Calculated properties

Crystal	Space group	Case	Functional	Result
Mg₃P	No. 221	-	DFT (PBEsol)	N(E) within ~0.2 eV of EF 0.381 states/eV per atom
RuCoIrSi₆	No. 107	-	DFT (PBEsol)	density of states at the Fermi level 0.436 states/eV per atom
Ba₂NF	No. 164	ε_biax = +3% in the (0001) plane	PW91	theoretical direct gap Eg,dir 1.590 eV
MgZnO₂	No. 156	ε_biax = +1.5% in the (0001) plane	DFT (PBE)	cell length a 3.349 Å; unit-cell parameter c 5.122 Å; density 4.060 g cm⁻³; average nearest-neighbor distance 2.007 Å; d_min(Zn–first shell) 2.016 Å; longest Zn–X distance (X = first-shell neighbor) 2.020 Å
rutile RuO₂	-	+1% strain applied along the [001] axis	DFT (PBEsol)	⟨ε⊥⟩ -0.365 %
MgS₂	No. 12	-	DFT (PBEsol)	GH 12.27 GPa; Young's modulus E in the Hill approximation 34.52 GPa; VRH Poisson's ratio 0.407; longitudinal acoustic velocity (polycrystalline average) 5.678 km/s; S-wave velocity of the polycrystalline material 2.252 km/s; Debye temperature from elastic constants 278.8 K
SnGeSi6	Cm	-	GFN1-xTB (tight binding)	mean atomic volume 23 Å^3/atom
K₅CsS₆	No. 38	-	PET-OMAD-S (machine-learned potential)	mean atomic volume 31 Å^3/atom